Relaxed structures from a DFT study of Nb on Mg's site in Mg3CdTe4 (P-43m)

They can include metastable forms and reference structures, such as a clean host or a free molecule. Learned potentials proposed many of the starting structures, and made any amorphous part.

A periodic cell (Cd12Mg35NbTe48, charge +3), relaxed in r2SCAN+rVV10:
96
Lattice="6.4584 12.9167 6.4584 6.4584 6.4584 -12.9167 -6.4584 12.9167 -6.4584" pbc="T T T"
Te 1.51 21.063 -17.678
Mg 3.298 19.312 -16.064
Te 1.633 17.7 -14.57
Te 4.797 27.447 -14.522
Mg 3.253 16.137 -12.892
Cd 6.469 19.389 -12.902
Mg 3.295 22.517 -12.847
Cd 0.172 19.207 -12.738
Te 1.649 14.529 -11.281
Te -1.649 17.706 -11.266
Te 4.806 17.772 -11.285
Te 8.082 21.038 -11.284
Te 4.811 24.204 -11.292
Te 4.964 11.22 -11.212
Te 8.093 14.596 -11.236
Te 1.628 21.036 -11.229
Nb 6.462 9.68 -9.676
Mg 0.009 16.116 -9.655
Mg 6.458 16.235 -9.677
Mg 9.656 19.387 -9.715
Mg 6.453 22.611 -9.675
Mg 3.225 25.795 -9.654
Mg 6.454 28.988 -9.682
Mg 3.174 12.972 -9.597
Mg 3.244 19.378 -9.637
Mg -0.01 22.602 -9.602
Te 4.958 8.146 -8.129
Te 7.958 11.227 -8.14
Te 1.624 11.269 -8.1
Te -1.656 14.523 -8.072
Te 4.823 14.6 -8.115
Te 1.616 17.744 -8.086
Te 8.099 17.782 -8.069
Te 4.82 21.036 -8.073
Te 1.627 24.196 -8.059
Te 8.101 24.213 -8.067
Te 4.819 27.442 -8.083
Cd 12.736 19.216 -6.62
Mg 9.66 16.148 -6.469
Mg -3.158 16.221 -6.508
Cd 6.434 19.393 -6.451
Mg 9.615 22.529 -6.506
Mg 3.224 29.031 -6.467
Mg 3.169 9.771 -6.392
Cd 0.021 12.935 -6.437
Mg 3.223 16.192 -6.438
Cd 0.011 19.391 -6.447
Mg 3.209 22.595 -6.431
Cd 6.436 25.816 -6.435
Cd 6.281 13.1 -6.28
Te 1.648 8.085 -4.835
Te -1.645 11.294 -4.841
Te 4.826 11.26 -4.78
Te 1.667 14.548 -4.827
Te 8.124 14.555 -4.794
Te -1.623 17.722 -4.802
Te 4.842 17.749 -4.81
Te 11.279 17.707 -4.79
Te 1.622 21.003 -4.797
Te 8.081 21.034 -4.793
Te 4.808 24.194 -4.81
Mg 9.625 19.328 -3.301
Mg -3.164 19.427 -3.301
Mg 3.251 6.471 -3.229
Mg 0.013 9.71 -3.245
Mg 3.223 12.931 -3.188
Mg 0.05 16.141 -3.229
Mg 6.471 16.174 -3.205
Mg 3.225 19.367 -3.226
Mg -0.03 22.582 -3.229
Mg 6.41 22.605 -3.218
Mg 3.212 25.825 -3.239
Te 1.637 4.797 -1.66
Te -1.648 8.095 -1.656
Te -1.628 14.569 -1.653
Te 4.795 8.085 -1.598
Te 1.619 11.287 -1.626
Te 4.842 14.561 -1.639
Te 1.64 17.738 -1.634
Te 8.122 17.771 -1.607
Te 4.806 21.01 -1.631
Te 1.64 24.178 -1.63
Cd 0.185 6.636 -0.155
Mg 3.24 9.732 0.011
Cd 6.442 12.92 0.007
Mg 3.231 16.139 -0.014
Cd 0.017 19.357 -0.003
Cd 6.435 19.388 -0.005
Mg 3.222 22.578 0.014
Te 8.096 14.543 1.632
Te 4.823 17.739 1.615
Te 1.638 20.988 1.639
Te 4.822 11.296 1.659
Mg 6.456 16.145 3.168
Mg 3.231 19.343 3.212
Te 4.815 14.585 4.796

A periodic cell (Cd12Mg35NbTe48, charge +1, atomic moments summing to 1.4 μB), relaxed in r2SCAN+rVV10:
96
Lattice="6.4584 12.9167 6.4584 6.4584 6.4584 -12.9167 -6.4584 12.9167 -6.4584" pbc="T T T"
Te 1.605 21.027 -17.72
Mg 3.255 19.349 -16.113
Te 4.815 14.549 -14.556
Te 1.628 17.73 -14.556
Te 4.815 27.463 -14.542
Mg 3.235 16.15 -12.908
Cd 0.044 19.341 -12.875
Mg 3.256 22.572 -12.89
Te 4.858 11.262 -11.261
Te 1.638 14.542 -11.286
Te 8.093 14.564 -11.27
Te -1.642 17.74 -11.284
Te 4.822 17.748 -11.282
Te 1.632 21.018 -11.267
Te 4.821 24.206 -11.286
Nb 6.459 9.682 -9.683
Mg 3.207 12.94 -9.652
Mg 0.004 16.145 -9.681
Mg 6.46 16.17 -9.684
Mg 3.235 19.373 -9.675
Mg 0.003 22.607 -9.662
Mg 6.457 22.599 -9.687
Mg 3.23 25.826 -9.675
Mg 6.458 29.04 -9.687
Te 4.85 8.108 -8.107
Te 1.629 11.274 -8.101
Te 8.06 11.266 -8.108
Te -1.643 14.541 -8.091
Te 4.825 14.567 -8.098
Te 1.631 17.742 -8.088
Te 8.095 17.748 -8.086
Te 4.822 21.016 -8.088
Te 1.638 24.201 -8.083
Te 8.096 24.203 -8.089
Te 4.82 27.467 -8.092
Cd 0.012 12.924 -6.455
Mg -3.204 16.177 -6.48
Mg 9.682 16.151 -6.461
Cd 12.872 19.34 -6.498
Cd 0.005 19.384 -6.456
Cd 6.452 19.376 -6.461
Mg 3.226 22.602 -6.454
Mg 9.662 22.573 -6.481
Cd 6.447 25.83 -6.46
Mg 3.226 29.051 -6.458
Mg 3.206 9.723 -6.431
Cd 6.414 12.959 -6.418
Mg 3.228 16.158 -6.448
Te 1.639 8.084 -4.832
Te -1.637 11.286 -4.834
Te 4.831 11.276 -4.811
Te 8.104 14.548 -4.821
Te 1.642 14.551 -4.823
Te -1.629 17.732 -4.817
Te 4.829 17.748 -4.821
Te 11.288 17.731 -4.813
Te 1.635 21.01 -4.816
Te 8.088 21.017 -4.816
Te 4.822 24.196 -4.827
Mg -3.203 19.397 -3.26
Mg 9.661 19.351 -3.261
Mg 3.233 6.463 -3.222
Mg 0.007 9.693 -3.231
Mg 3.229 12.924 -3.22
Mg 0.018 16.147 -3.227
Mg 6.455 16.149 -3.23
Mg 3.227 19.373 -3.228
Mg -0.007 22.601 -3.232
Mg 6.441 22.602 -3.231
Mg 3.228 25.827 -3.241
Te 1.626 4.813 -1.644
Te 4.82 8.093 -1.63
Te 1.635 11.284 -1.633
Te -1.631 14.559 -1.643
Te 4.83 14.554 -1.636
Te 1.637 17.741 -1.633
Te 8.1 17.744 -1.629
Te 4.821 21.008 -1.639
Te 1.639 24.198 -1.629
Cd 0.045 6.5 -0.035
Mg 3.237 9.697 0
Cd 0.007 12.919 0.007
Cd 6.458 12.918 -0.001
Mg 3.23 16.144 -0.004
Cd 0.011 19.374 -0.001
Cd 6.446 19.374 -0.004
Mg 3.231 22.591 -0.001
Te 4.827 11.286 1.637
Te 8.095 14.548 1.634
Te 1.638 14.558 1.636
Te 4.821 17.74 1.628
Te 1.639 21.007 1.637
Mg 3.222 12.912 3.221
Mg 6.455 16.143 3.205
Mg 3.228 19.367 3.218
Te 4.822 14.559 4.81

A periodic cell (Cd12Mg35NbTe48, atomic moments summing to 2 μB), relaxed in r2SCAN+rVV10 with forces of up to 0.10 eV/Å left:
96
Lattice="6.4584 12.9167 6.4584 6.4584 6.4584 -12.9167 -6.4584 12.9167 -6.4584" pbc="T T T"
Mg 3.226 12.918 -16.145
Mg -0.001 16.154 -16.144
Mg 3.229 25.813 -16.141
Te 4.816 27.464 -14.553
Te 4.812 14.555 -14.544
Te 1.619 17.749 -14.541
Cd -0.035 19.417 -12.953
Cd 6.425 12.909 -12.89
Mg 3.218 16.154 -12.91
Mg 3.235 22.581 -12.924
Cd 6.458 25.834 -12.914
Te 4.697 11.339 -11.265
Te 8.089 14.535 -11.271
Te 1.603 14.582 -11.284
Te 4.827 17.735 -11.277
Te -1.653 17.767 -11.294
Te 1.624 21.008 -11.294
Te 4.816 24.194 -11.29
Te 8.092 27.472 -11.275
Nb 6.453 9.69 -9.839
Mg 3.226 6.472 -9.688
Mg -3.227 12.917 -9.691
Mg 6.46 16.14 -9.682
Mg -0.017 16.18 -9.699
Mg 3.22 19.374 -9.698
Mg 9.706 19.374 -9.666
Mg 6.45 22.601 -9.695
Mg 3.228 25.831 -9.693
Mg 3.157 12.975 -9.64
Te 4.834 8.165 -8.145
Te 8.079 11.205 -8.139
Te 1.604 11.29 -8.082
Te 4.83 14.548 -8.086
Te -1.628 14.56 -8.109
Te 1.64 17.736 -8.092
Te 8.097 17.737 -8.089
Te 4.815 21.006 -8.103
Te 11.295 21.017 -8.062
Te 1.633 24.198 -8.098
Te 8.075 24.205 -8.105
Te 4.814 27.476 -8.102
Mg 3.226 3.234 -6.459
Cd 0.002 6.458 -6.458
Mg -3.226 9.682 -6.454
Mg 3.22 9.706 -6.464
Cd 6.488 12.88 -6.5
Mg 3.235 16.143 -6.454
Mg -3.194 16.155 -6.461
Mg 9.698 16.152 -6.451
Cd 0.014 19.386 -6.462
Cd 6.449 19.37 -6.466
Mg 3.229 22.604 -6.464
Mg 9.646 22.599 -6.469
Cd 6.449 25.843 -6.462
Cd -6.42 12.93 -6.434
Cd -0.014 12.93 -6.443
Te 1.648 8.087 -4.824
Te -1.608 11.248 -4.819
Te 4.835 11.283 -4.84
Te -4.702 14.494 -4.792
Te 8.097 14.539 -4.842
Te 1.64 14.55 -4.817
Te -1.611 17.748 -4.823
Te 4.825 17.738 -4.82
Te 11.291 17.76 -4.819
Te 1.644 21.015 -4.817
Te 8.074 21.006 -4.824
Te 4.821 24.199 -4.83
Mg 0.003 3.229 -3.217
Mg 3.218 6.455 -3.212
Mg 0.018 9.667 -3.216
Mg 6.457 9.687 -3.237
Mg -3.159 12.857 -3.175
Mg 3.242 12.91 -3.233
Mg 0.01 16.144 -3.222
Mg 6.465 16.136 -3.241
Mg 3.231 19.371 -3.227
Mg 0.003 22.602 -3.222
Mg 6.448 22.606 -3.23
Te 1.622 4.821 -1.602
Te 4.824 8.095 -1.636
Te 1.65 11.274 -1.631
Te -1.601 14.54 -1.617
Te 4.827 14.553 -1.637
Te 1.64 17.739 -1.627
Te 8.093 17.74 -1.642
Te 4.821 21.007 -1.635
Te 1.642 24.197 -1.633
Mg 3.231 9.676 0.013
Cd 0.026 12.905 0.021
Cd 6.461 12.917 0.001
Mg 3.238 16.145 0.007
Te 4.828 11.28 1.641
Te 8.094 14.556 1.639
Te 4.829 17.741 1.645
Te 1.655 14.55 1.654

A periodic cell (Cd12Mg35NbTe48, charge +2, atomic moments summing to 0.7 μB), relaxed in r2SCAN+rVV10 with forces of up to 0.18 eV/Å left:
96
Lattice="6.4584 12.9167 6.4584 6.4584 6.4584 -12.9167 -6.4584 12.9167 -6.4584" pbc="T T T"
Te 1.5 21.031 -17.74
Mg 3.262 19.356 -16.109
Te 1.64 17.728 -14.574
Te 4.794 27.443 -14.532
Mg 3.246 16.152 -12.91
Mg 3.274 22.544 -12.879
Cd 0.106 19.297 -12.828
Te 4.967 11.257 -11.274
Te 1.656 14.533 -11.289
Te -1.633 17.735 -11.285
Te 4.817 17.759 -11.286
Te 1.638 21.027 -11.251
Te 8.082 21.025 -11.29
Te 4.812 24.199 -11.292
Te 8.111 14.583 -11.248
Nb 6.459 9.681 -9.678
Mg 0.01 16.132 -9.68
Mg 6.457 16.195 -9.683
Mg 3.242 19.372 -9.658
Mg 6.458 22.605 -9.682
Mg 3.226 25.814 -9.671
Mg 6.459 29.02 -9.684
Mg 3.207 12.941 -9.645
Mg 0 22.605 -9.639
Te 4.939 8.13 -8.1
Te 7.969 11.244 -8.111
Te 1.632 11.279 -8.111
Te -1.652 14.54 -8.09
Te 4.821 14.573 -8.114
Te 1.624 17.738 -8.092
Te 8.097 17.758 -8.081
Te 4.825 21.024 -8.085
Te 1.636 24.198 -8.075
Te 8.104 24.207 -8.076
Te 4.819 27.458 -8.091
Cd 12.778 19.265 -6.568
Cd 0.015 12.935 -6.46
Mg 9.659 16.139 -6.462
Mg -3.186 16.192 -6.489
Mg 3.228 16.168 -6.452
Cd 0.006 19.381 -6.455
Cd 6.447 19.383 -6.459
Mg 9.645 22.559 -6.484
Cd 6.443 25.825 -6.45
Mg 3.231 29.05 -6.462
Mg 3.186 9.756 -6.421
Cd 6.353 13.004 -6.373
Mg 3.218 22.594 -6.445
Te 1.645 8.096 -4.842
Te -1.648 11.307 -4.846
Te 4.823 11.267 -4.798
Te 1.654 14.548 -4.832
Te 8.098 14.54 -4.814
Te -1.63 17.723 -4.812
Te 4.837 17.744 -4.822
Te 11.263 17.714 -4.795
Te 1.625 21.003 -4.81
Te 8.088 21.026 -4.808
Te 4.814 24.195 -4.821
Mg -3.192 19.391 -3.274
Mg 9.648 19.357 -3.271
Mg 3.248 6.473 -3.239
Mg 0.006 9.715 -3.249
Mg 3.227 12.931 -3.208
Mg 0.033 16.141 -3.232
Mg 6.466 16.162 -3.223
Mg 3.227 19.367 -3.233
Mg -0.027 22.581 -3.234
Mg 6.428 22.605 -3.227
Mg 3.216 25.825 -3.241
Te 1.648 4.805 -1.662
Te -1.635 8.104 -1.654
Te -1.633 14.562 -1.654
Te 4.812 8.088 -1.619
Te 1.631 11.283 -1.636
Te 4.837 14.561 -1.641
Te 1.638 17.736 -1.638
Te 8.116 17.763 -1.624
Te 4.812 21.012 -1.64
Te 1.63 24.181 -1.639
Cd 0.14 6.582 -0.107
Mg 3.246 9.716 0
Cd 0.008 12.92 0
Cd 6.452 12.921 -0.002
Mg 3.229 16.14 -0.011
Cd 0.014 19.363 0
Cd 6.443 19.384 -0.008
Mg 3.224 22.59 0.002
Te 4.826 11.291 1.645
Te 8.098 14.55 1.63
Te 4.822 17.741 1.619
Te 1.642 21 1.639
Mg 3.202 12.916 3.203
Mg 6.455 16.145 3.185
Mg 3.236 19.36 3.219
Te 4.803 14.576 4.795

A periodic cell (Cd6Mg17NbTe24, charge -1, atomic moments summing to 2.4 μB), relaxed in r2SCAN+rVV10 with forces of up to 0.12 eV/Å left:
48
Lattice="6.4584 -6.4584 6.4584 6.4584 -6.4584 -6.4584 6.4584 12.9167 0" pbc="T T T"
Cd 6.512 -6.455 -6.415
Te 8.138 -4.879 -4.76
Te 11.291 -1.62 -4.812
Te 8.082 1.651 -4.827
Te 11.285 4.801 -4.832
Mg 9.733 -6.507 -3.238
Nb 6.432 -3.24 -3.172
Mg 12.918 -3.22 -3.221
Mg 9.727 0.068 -3.237
Mg 12.947 3.253 -3.221
Mg 9.636 6.379 -3.24
Te 11.277 -4.812 -1.653
Te 8.163 -1.545 -1.668
Te 11.299 -11.283 -1.593
Te 8.136 -8.114 -1.615
Te 14.55 -1.621 -1.622
Te 4.77 1.643 -1.606
Te 11.313 1.679 -1.611
Te 8.052 4.766 -1.616
Te 11.194 7.974 -1.646
Cd 12.858 -6.456 0.033
Mg 3.249 -3.249 -0.041
Mg 9.648 -3.222 -0.047
Mg 16.143 -3.235 -0.001
Cd 6.486 0.006 -0.042
Cd 12.894 -0.009 0.018
Mg 9.684 3.225 0.035
Cd 12.89 6.43 -0.038
Cd 6.477 6.454 0.014
Mg 9.716 -9.683 0.066
Mg 3.191 3.223 0.064
Te 8.048 -4.805 1.597
Te 4.855 -1.66 1.593
Te 11.254 -1.654 1.637
Te 14.535 1.613 1.647
Te 8.107 8.096 1.641
Te 11.227 -8.027 1.688
Te 8.095 1.63 1.665
Te 11.272 4.817 1.671
Mg 9.628 -6.415 3.225
Mg 12.87 -3.266 3.239
Mg 6.452 -3.231 3.234
Mg 12.908 3.213 3.242
Mg 9.669 -0.03 3.253
Mg 9.701 6.479 3.258
Te 11.277 1.611 4.834
Te 14.54 4.812 4.817
Te 8.068 -1.64 4.861

A periodic cell (Cd6Mg17NbTe24, charge -1, atomic moments summing to 2.4 μB), relaxed in r2SCAN+rVV10 with forces of up to 0.12 eV/Å left:
48
Lattice="6.4584 -6.4584 6.4584 6.4584 -6.4584 -6.4584 6.4584 12.9167 0" pbc="T T T"
Cd 6.553 -6.385 -6.394
Te 11.31 4.786 -4.897
Te 11.292 -1.606 -4.838
Te 8.023 -4.732 -4.681
Mg 9.689 -6.435 -3.286
Mg 9.765 0.118 -3.285
Mg 12.999 3.276 -3.274
Mg 9.594 6.302 -3.333
Mg 12.907 -3.196 -3.214
Nb 6.392 -3.056 -2.896
Te 11.338 1.734 -1.657
Te 11.136 7.91 -1.732
Te 8.159 -8.093 -1.637
Te 11.291 -4.826 -1.646
Te 14.551 -1.588 -1.647
Te 8.267 -1.419 -1.574
Te 4.729 1.646 -1.619
Te 8.038 4.747 -1.638
Mg 3.336 -3.208 -0.166
Mg 16.138 -3.24 -0.052
Cd 12.866 6.434 -0.096
Mg 9.73 -9.692 0.033
Cd 12.85 -6.515 0.034
Mg 9.692 -3.223 -0.03
Cd 6.417 0.012 -0.042
Cd 12.868 0.012 -0.017
Mg 9.678 3.223 0.019
Cd 6.496 6.477 -0.002
Mg 3.158 3.215 0.077
Te 8.044 -4.821 1.556
Te 14.526 -4.808 1.594
Te 4.82 -1.642 1.603
Te 11.276 -1.644 1.642
Te 14.53 1.619 1.617
Te 11.279 4.826 1.638
Te 8.158 8.144 1.57
Te 11.259 -8.112 1.702
Te 8.065 1.658 1.659
Mg 9.641 -6.455 3.192
Mg 12.855 -3.289 3.239
Mg 6.447 -3.227 3.198
Mg 9.645 -0.021 3.222
Mg 12.911 3.227 3.224
Mg 9.703 6.505 3.214
Te 4.853 -4.823 4.838
Te 8.069 -1.651 4.835
Te 11.276 1.603 4.797
Te 14.519 4.838 4.801

A periodic cell (Cd6Mg17NbTe24, charge +3), relaxed in HSE06 with forces of up to 0.18 eV/Å left:
48
Lattice="6.4584 -6.4584 6.4584 6.4584 -6.4584 -6.4584 6.4584 12.9167 0" pbc="T T T"
Te 11.323 -1.669 -4.803
Te 8.082 1.66 -4.767
Te 11.3 4.794 -4.767
Te 7.967 -4.763 -4.747
Mg 9.78 0.047 -3.326
Mg 9.601 6.405 -3.325
Nb 6.459 -3.228 -3.222
Mg 12.933 3.147 -3.227
Mg 9.747 -6.526 -3.143
Te 4.943 -4.763 -1.697
Te 11.304 -4.83 -1.653
Te 7.978 -1.702 -1.696
Te 14.586 -1.641 -1.618
Te 11.286 1.595 -1.626
Te 4.81 1.67 -1.64
Te 14.57 4.784 -1.64
Te 8.097 4.853 -1.629
Cd 13.1 -6.329 -0.108
Mg 9.689 3.223 -0.055
Mg 9.779 -3.302 0.048
Mg 16.151 -3.233 0.018
Cd 12.948 -0.017 -0.021
Mg 16.099 3.115 -0.035
Mg 3.284 3.337 -0.035
Cd 6.44 6.464 -0.02
Mg 9.6 9.755 0.046
Cd 6.338 0.14 0.114
Cd 13.038 6.307 0.112
Te 8.108 -4.828 1.616
Te 4.81 -1.639 1.623
Te 11.274 -1.613 1.601
Te 8.141 1.617 1.609
Te 11.234 4.833 1.608
Te 8.106 8.067 1.602
Te 11.407 -8.152 1.704
Te 14.516 1.662 1.655
Mg 6.461 -3.234 3.21
Mg 12.904 -3.154 3.229
Mg 9.713 -0.002 3.227
Mg 6.54 3.223 3.228
Mg 12.834 3.225 3.224
Mg 9.667 6.455 3.227
Mg 9.629 -6.395 3.316
Te 4.834 -4.813 4.799
Te 8.091 -1.655 4.796
Te 11.257 1.629 4.843
Te 14.531 4.819 4.8
Cd 12.745 6.32 6.351

A periodic cell (Cd6Mg17NbTe24, charge +2, net moment 1 μB), relaxed in HSE06:
48
Lattice="6.4584 -6.4584 6.4584 6.4584 -6.4584 -6.4584 6.4584 12.9167 0" pbc="T T T"
Te 8.003 -4.757 -4.808
Te 11.312 -1.651 -4.807
Te 8.085 1.65 -4.784
Te 11.294 4.802 -4.783
Mg 9.732 0.018 -3.289
Mg 9.648 6.435 -3.288
Mg 9.71 -6.492 -3.174
Nb 6.456 -3.226 -3.226
Mg 12.924 3.167 -3.226
Te 4.912 -4.754 -1.643
Te 11.302 -4.839 -1.648
Te 8.01 -1.71 -1.643
Te 14.577 -1.644 -1.625
Te 11.279 1.593 -1.628
Te 4.812 1.664 -1.637
Te 14.568 4.788 -1.642
Te 8.104 4.852 -1.632
Cd 13.039 -6.386 -0.063
Mg 9.753 -3.291 0.03
Mg 16.15 -3.234 0.017
Cd 12.939 -0.021 -0.013
Mg 16.116 3.141 -0.021
Mg 9.691 3.224 -0.039
Mg 3.264 3.31 -0.018
Cd 6.448 6.466 -0.013
Mg 9.628 9.744 0.029
Cd 6.377 0.086 0.061
Cd 13.001 6.36 0.057
Te 11.369 -8.157 1.645
Te 8.111 -4.841 1.626
Te 4.808 -1.626 1.633
Te 11.275 -1.628 1.611
Te 8.12 1.621 1.609
Te 11.258 4.83 1.608
Te 8.105 8.079 1.612
Te 14.526 1.645 1.651
Mg 6.462 -3.235 3.213
Mg 12.912 -3.176 3.232
Mg 9.706 0.002 3.22
Mg 6.514 3.222 3.227
Mg 12.863 3.229 3.226
Mg 9.675 6.451 3.221
Mg 9.666 -6.427 3.286
Te 4.83 -4.823 4.8
Te 8.095 -1.645 4.797
Te 11.266 1.632 4.835
Te 14.534 4.831 4.81
Cd 12.804 6.377 6.399

A periodic cell (Cd6Mg17NbTe24, charge +1, net moment 2 μB), relaxed in HSE06:
48
Lattice="6.4584 -6.4584 6.4584 6.4584 -6.4584 -6.4584 6.4584 12.9167 0" pbc="T T T"
Te 8.065 -4.816 -4.811
Te 11.303 -1.641 -4.821
Te 8.091 1.643 -4.809
Te 11.29 4.809 -4.809
Mg 9.716 0.012 -3.267
Mg 9.667 6.441 -3.267
Mg 9.704 -6.48 -3.193
Nb 6.459 -3.229 -3.228
Mg 12.925 3.199 -3.23
Te 4.854 -4.814 -1.646
Te 11.294 -4.833 -1.633
Te 8.069 -1.65 -1.648
Te 14.564 -1.643 -1.636
Te 4.818 1.648 -1.63
Te 11.283 1.616 -1.635
Te 8.101 4.832 -1.639
Te 14.561 4.804 -1.631
Cd 12.978 -6.431 -0.028
Mg 9.715 -3.263 0.018
Mg 3.206 -3.203 0.016
Mg 16.15 -3.234 0.002
Cd 6.421 0.034 0.026
Cd 12.927 -0.016 -0.015
Mg 9.69 3.224 -0.021
Mg 16.134 3.182 -0.007
Mg 3.246 3.27 -0.007
Cd 12.956 6.413 0.026
Cd 6.46 6.46 -0.015
Te 11.311 -8.102 1.646
Te 8.098 -4.833 1.633
Te 4.818 -1.632 1.636
Te 11.278 -1.632 1.62
Te 8.104 1.625 1.618
Te 14.536 1.634 1.637
Te 11.273 4.826 1.619
Te 8.102 8.084 1.62
Mg 6.46 -3.232 3.224
Mg 12.912 -3.207 3.228
Mg 9.697 0.002 3.221
Mg 6.482 3.221 3.226
Mg 12.895 3.228 3.225
Mg 9.683 6.452 3.223
Mg 9.672 -6.44 3.264
Te 4.827 -4.825 4.813
Te 8.097 -1.64 4.81
Te 11.278 1.632 4.825
Te 14.543 4.825 4.822
Cd 12.864 6.421 6.432

A periodic cell (Cd6Mg17NbTe24, net moment 3 μB), relaxed in HSE06:
48
Lattice="6.4584 -6.4584 6.4584 6.4584 -6.4584 -6.4584 6.4584 12.9167 0" pbc="T T T"
Cd 6.466 -6.427 -6.412
Te 8.231 -4.882 -4.806
Te 11.324 -1.637 -4.82
Te 8.111 1.61 -4.814
Te 11.27 4.844 -4.811
Nb 6.462 -3.245 -3.381
Mg 9.777 -6.512 -3.187
Mg 9.708 -0.027 -3.228
Mg 6.471 3.216 -3.239
Mg 12.905 3.233 -3.234
Mg 9.668 6.478 -3.226
Te 4.813 -4.746 -1.687
Te 8.098 -1.719 -1.697
Te 11.28 -11.262 -1.595
Te 11.333 -4.841 -1.613
Te 14.562 -1.639 -1.632
Te 4.852 1.611 -1.647
Te 11.281 1.629 -1.635
Te 8.098 4.817 -1.639
Te 14.529 4.841 -1.648
Cd 6.422 -6.412 -0.058
Cd 6.499 -0.057 -0.056
Cd 12.916 -6.501 0.05
Mg 9.703 -3.257 -0.01
Mg 3.212 -3.203 -0.005
Mg 16.151 -3.232 0.011
Cd 12.903 -0.02 -0.006
Mg 3.299 3.225 -0.006
Mg 9.689 3.225 0.005
Mg 16.087 3.235 0
Cd 6.483 6.467 -0.006
Te 8.058 -4.808 1.612
Te 4.861 -1.656 1.616
Te 11.276 -1.652 1.639
Te 8.1 1.599 1.615
Te 14.516 1.632 1.636
Te 11.278 4.853 1.613
Te 8.101 8.104 1.644
Te 11.16 -8.044 1.666
Mg 6.461 -3.233 3.24
Mg 9.681 -0.016 3.243
Mg 6.491 3.205 3.224
Mg 12.887 3.246 3.221
Mg 9.7 6.47 3.244
Mg 9.603 -6.408 3.268
Te 11.28 1.63 4.828
Te 14.505 4.834 4.839
Te 8.1 -1.659 4.859

A periodic cell (Cd6Mg17NbTe24, charge -1, net moment 4 μB), relaxed in HSE06 with forces of up to 0.11 eV/Å left:
48
Lattice="6.4584 -6.4584 6.4584 6.4584 -6.4584 -6.4584 6.4584 12.9167 0" pbc="T T T"
Cd 6.481 -6.382 -6.344
Te 11.3 -1.647 -4.824
Te 8.154 1.662 -4.785
Te 11.217 4.858 -4.84
Te 8.16 -4.781 -4.748
Nb 6.428 -2.88 -3.571
Mg 12.88 3.255 -3.293
Mg 12.83 -3.329 -3.18
Mg 9.716 -0.005 -3.202
Mg 6.458 3.218 -3.23
Mg 9.71 6.542 -3.199
Mg 9.792 -6.375 -3.145
Te 4.915 -4.656 -1.791
Te 8.195 -1.74 -1.674
Te 14.524 -1.642 -1.683
Te 8.105 4.842 -1.653
Te 14.485 4.873 -1.727
Te 4.893 1.569 -1.631
Te 11.319 1.647 -1.628
Te 17.726 1.639 -1.607
Te 11.5 -5.017 -1.475
Cd 6.415 -6.36 -0.101
Mg 9.795 -3.372 -0.079
Mg 3.265 -3.215 -0.076
Mg 15.965 3.179 -0.103
Mg 16.125 -3.223 -0.045
Cd 6.569 -0.124 -0.044
Cd 12.893 -0.058 0.007
Mg 3.282 3.17 -0.009
Mg 9.684 3.23 -0.01
Cd 6.47 6.447 0.007
Cd 13.403 -7.177 0.708
Te 10.821 -7.994 1.546
Te 8.018 -4.754 1.605
Te 11.256 -1.678 1.635
Te 4.799 -1.606 1.61
Te 8.084 1.633 1.616
Te 14.482 1.611 1.642
Te 11.275 4.878 1.585
Te 8.108 8.126 1.599
Mg 6.398 -3.19 3.223
Mg 9.678 0.003 3.215
Mg 12.883 3.277 3.207
Mg 9.68 6.477 3.219
Mg 9.529 -6.343 3.307
Te 8.152 -1.706 4.797
Te 11.288 1.633 4.813
Te 14.469 4.853 4.871

A periodic cell (Cd6Mg17NbTe24, charge -3, net moment 4 μB), relaxed in HSE06:
48
Lattice="6.4584 -6.4584 6.4584 6.4584 -6.4584 -6.4584 6.4584 12.9167 0" pbc="T T T"
Te 11.271 4.887 -4.858
Te 8.129 -4.889 -4.833
Nb 6.689 -2.902 -3.396
Mg 9.31 -0.281 -3.42
Mg 12.814 3.206 -3.256
Mg 6.481 3.247 -3.201
Mg 9.75 6.579 -3.237
Mg 9.697 -6.362 -3.132
Mg 12.796 -3.274 -3.132
Te 4.943 -4.649 -1.79
Te 11.145 1.532 -1.781
Te 14.529 -1.589 -1.686
Te 17.717 1.64 -1.65
Te 14.445 4.82 -1.703
Te 8.144 4.894 -1.654
Te 4.824 1.664 -1.607
Te 11.399 -4.956 -1.507
Te 8.126 -1.618 -1.333
Cd 6.389 -6.365 -0.108
Mg 3.303 -3.204 -0.093
Cd 12.805 0.001 -0.08
Mg 9.701 3.198 -0.072
Mg 16.046 3.243 -0.051
Mg 9.761 -3.357 -0.003
Mg 16.13 -3.156 -0.021
Cd 0.06 0.035 -0.014
Mg 3.14 3.28 0.034
Cd 6.487 6.475 0.008
Cd 6.441 0.053 0.093
Cd 13.851 -7.528 0.998
Te 11.018 -8.104 1.575
Te 8.036 -4.853 1.636
Te 14.538 -4.649 1.585
Te 14.476 1.589 1.574
Te 4.888 4.826 1.611
Te 11.268 4.834 1.577
Te 8.112 8.162 1.599
Te 4.748 -1.606 1.663
Te 11.3 -1.644 1.651
Te 8.1 1.757 1.685
Mg 9.697 -6.454 3.229
Mg 6.427 -3.21 3.177
Mg 9.685 0.023 3.178
Mg 12.907 3.231 3.171
Mg 9.681 6.481 3.185
Te 8.109 -1.635 4.679
Te 11.284 1.658 4.819
Te 14.521 4.794 4.782
